DFT results

| crystal | space group | case | functional | remark | result |
|---|---|---|---|---|---|
| Ni5PtB6 | Cm | - | GGA-PBEsol | - | bulk modulus B0 211 GPa |
| AlGa3Se4F4 | No. 156 | - | HSE06+D3(BJ) | without LO-TO splitting | ω_max(Γ) 821 1/cm |
| TiHfGe | No. 129 | - | HSE06 hybrid DFT | doubtful: it includes the strain energy of another functional's geometry | formation energy -0.40 eV atom⁻¹ |
| WMoSi2C4 | No. 156 | uniaxially strained by -1% along [0001] | HSE06 hybrid DFT | - | mean atomic volume 11.3 Å³/atom |
| CaMn2P2 | No. 164 | uniaxially strained by -1.5% along [0001] | r2SCAN meta-GGA | - | mean atomic volume 17.6 Å³/atom |
| HfReSi | No. 189 | - | DFT-LDA | - | DOS within ~0.2 eV of EF 0.262 states/eV per atom |
| CsKSe | No. 216 | - | GGA-PBEsol | - | mean atomic volume 42.5 Å³/atom |
| Nb6VAl | No. 65 | - | AM05 | - | DOS within ~0.2 eV of EF 1.126 states/eV per atom |
| La3AsPSe | No. 15 | - | r2SCAN meta-GGA | - | mean atomic volume 28.7 Å³/atom |
| ZnSnO3 | No. 155 | - | rigid-ion Morse (force field) | - | polycrystalline shear modulus in the Voigt-Reuss-Hill approximation 75.63 GPa; Young's modulus (Voigt–Reuss–Hill average) 196.0 GPa; elastic stiffness constant C11 268.8 GPa; elastic stiffness constant C12 112.8 GPa; elastic stiffness constant C13 97.70 GPa; elastic stiffness constant C33 285.9 GPa |
| Ba3InO4F | No. 140 | - | r2SCAN meta-GGA | without LO-TO splitting | ω_max(Γ) 603 1/cm |
| Pb3Se2Te | Imm2 | on the lattice of Hg3Se2Te | AM05 | - | computed electronic band gap 0.45 eV |